gas-phase reaction CH3CHCCCH2 → CH2CCCH + CH3 by a collision-limit estimate on CCSD(T)//PBE0-D3(BJ) with Lindemann falloff (remark: not checked against measurements) → log₁₀ k$_{ub}$ (s⁻¹), upper bound at T = 300 °C and p(N$_2$) = 100 Pa -12.9
gas-phase reaction Al(CH3)2Br → Al(CH3)Br + CH3 by a collision-limit estimate on ωB97M(2)//PBE0-D3(BJ) with Lindemann falloff (remark: not checked against measurements) → log₁₀ k$_{ub}$ (s⁻¹), upper bound at T = 300 °C and p(N$_2$) = 100 Pa -13.9
the gas-phase reaction SiH3OCH(CH2N(CH3)2)(CH3) → CH3N(CH2)CH3 + SiH3OCHCH3 by a collision-limit estimate on ωB97M(2)//PBE0-D3(BJ) with Lindemann falloff (remark: not checked against measurements) → log₁₀ k$_{ub}$ (s⁻¹), upper bound at T = 300 °C and p(N$_2$) = 100 Pa -9.2
gas-phase reaction MoOBr4 → MoBr4 + O by a collision-limit estimate on ωB97M-V//PBE0-D3(BJ) with Lindemann falloff (remark: not checked against measurements; unsure, as CCSD(T) disagrees) → log₁₀ k$_{ub}$ (s⁻¹), upper bound at T = 300 °C and p(N$_2$) = 100 Pa -20.5
gas-phase reaction Ir(EtCp)(chd) → Ir(cyclo[C(CH2)CHCHCHCH])(chd) + CH3, chd: 1,3-cyclohexadiene by a collision-limit estimate on r2SCAN-D4//PBE0-D3(BJ) with Lindemann falloff (remark: not checked against measurements) → log₁₀ k$_{ub}$ (s⁻¹), upper bound at T = 300 °C and p(N$_2$) = 100 Pa -7.8
gas-phase reaction Al(C2H5)2(CH3) → Al(C2H5)(CH2)(CH3) + CH3 by a collision-limit estimate on ωB97M(2)//PBE0-D3(BJ) with Lindemann falloff (remark: not checked against measurements) → log₁₀ k$_{ub}$ (s⁻¹), upper bound at T = 300 °C and p(N$_2$) = 100 Pa -12.6
gas-phase reaction TaI3 → TaI2 + I by a collision-limit estimate on ωB97M(2)//PBE0-D3(BJ) with Lindemann falloff (remark: not checked against measurements; a ground state's spin is unsure) → log₁₀ k$_{ub}$ (s⁻¹), upper bound at T = 300 °C and p(N$_2$) = 100 Pa -15.6
gas-phase reaction Al(CH3CH2CH2CH2)(CH3)2 → Al(CH3CH2CH2CH2)(CH3) + CH3 by a collision-limit estimate on ωB97M(2)//PBE0-D3(BJ) with Lindemann falloff (remark: not checked against measurements) → log₁₀ k$_{ub}$ (s⁻¹), upper bound at T = 300 °C and p(N$_2$) = 100 Pa -14.1